Simulation summary

cubic MgO (Fm-3m), Rh substitutional on Mg, charge -1, spin 1, about Oh symmetry, nucleus: Rh with 6 O at 2.28 Å, part of the defect and with the most spin by HSE (remark: transition-metal guests' couplings missed their lab check; the orbital term is left out, and may be large) -> principal ¹⁰³Rh hyperfine value (smallest in size) 70.2 MHz, principal ¹⁰³Rh hyperfine value (middle in size) 70.2 MHz, principal ¹⁰³Rh hyperfine value (largest in size) 70.2 MHz, core-polarization part of the isotropic ¹⁰³Rh hyperfine coupling 16.2 MHz